Calculated properties

trigonal O₅Sc₂Zn₂(101̄0) slab (space group P3̄m1), 8.3 Å film by HISS => computed lowest direct bandgap 4.446 eV